First-principles data

[RPBE//r²SCAN+rVV10] SnF4(001) slab, reaction Sn(Me2amd)2* + 2 F* → Sn vacancy + SnF2(Me2amd)2(g) (Me2amd = N,N'-dimethylacetamidinate) at a top Sn atom (originally bonded to 6 F), cell area 1.65 nm² (remark: not checked against measurements): desorption energy of the etching product = 1.12 eV